Simulation summary

A Co dopant on a Ge site (Co_Ge) in rutile GeO₂ [P4₂/mnm] (charge 0, spin 1/2, about D2h symmetry, nucleus: Co with 6 O at 1.87 Å, part of the defect and with the most spin) was studied in hybrid DFT (HSE06) (remark: transition-metal guests' couplings missed their lab check; the orbital term is left out, and may be large), where its smallest-magnitude principal value of the ⁵⁹Co hyperfine tensor equals 15.3 MHz, its ⁵⁹Co principal hyperfine coupling constant (second largest in magnitude) equals 49.7 MHz, its ⁵⁹Co principal hyperfine coupling constant of largest magnitude equals -414 MHz and its core contribution to the ⁵⁹Co Fermi-contact hyperfine constant equals -263 MHz.